DFT results

1. RuRhAl2 [Fm-3m]: phonons alone in PBEsol, at 300 K mean free path of electrons at 300 K 39.7 nm